wurtzite cuprous chloride (space group P6_3mc) by PBEsol => isotropic shear modulus μ (Hill approximation) 10.84 GPa, Young's modulus (Voigt–Reuss–Hill average) 30.73 GPa, C11 72.41 GPa, C12 53.87 GPa, C13 53.20 GPa [observed: CuCl (F-43m): shear modulus 8.9 GPa, Young's modulus 24.8 GPa]
orthorhombic Pb3SO6 (space group Cmcm) by r2SCAN+rVV10 => effective mass of electrons 0.75 mₑ
orthorhombic In4Al2P3As3 (space group Pmm2) by PBE+D3 => volume per atom 25.5 Å^3/atom
orthorhombic In3PSb2 (space group Imm2), -1.5% uniaxial strain along [100] by PBEsol => volume per atom 31.1 Å^3/atom
TiMoRh3Co3 (space group P4mm), -0.8% biaxial strain in the (001) plane by LDA => near-Fermi-level density of states (DOS, window half-width ≈ 0.2 eV) 0.799 states/eV per atom
MnNiCl4, 2D form, on the lattice of CdNiCl4 by PBEsol => maximum spin magnetic moment on a single atom 4.428 μ_B
hexagonal Mn3Sn (space group P6_3/mmc), no spin by SCAN => calculated bandgap energy 0.00 eV
tetragonal Cu2PbPAs (space group P4mm) by LDA => near-Fermi-level density of states (DOS, window half-width ≈ 0.2 eV) 0.363 states/eV per atom
orthorhombic La3Sc (space group Imm2), -1.2% uniaxial strain along [010] by BLYP => average Fermi velocity 1.916 10⁵ m/s, strain energy per atom 0.923 meV per atom, tension-positive uniaxial stress -0.605 GPa
monoclinic Zn3Al2Ge3N8 (space group Pm), -2.4% uniaxial strain along [100], other dimensions held by PBE => near-Fermi-level density of states (DOS, window half-width ≈ 0.4 eV) 0.139 states/eV per atom
orthorhombic ordered Sn0.5Ge0.25Si0.25O2 (space group Cmmm) by LAK => hole conductivity effective mass (directional harmonic mean) 1.440 mₑ
tetragonal Cs2RbTaO8 (space group I-42m) by HSE06@PBE => calculated bandgap energy 5.90 eV